Computed values

dried amorphous SiO2, with strained, exposed Si and 1.4 free OH per nm², O atom (in C5H7O2; bonded to C, and to Si of the surface; O-C 1.30 Å, O-surface Si 1.74 Å) of reacted acetylacetone (enol) (split into C5H7O2 (on Si) and H (on O)), coverage 0.69 per nm²
functional: r2SCAN on r2SCAN+rVV10 geometries
remark: one small patch, and a learned potential made the glass; the surface is metastable, as it has a lower form; other products may be lower
Bader atomic charge q(O) in the electronic ground state: -1.35 e
Bader charge on O in the core-hole state, including the charge of the hole: -0.79 e
number of electrons gained by the adsorbate on core-hole formation from Bader analysis, which overestimates the charge transfer: 0.13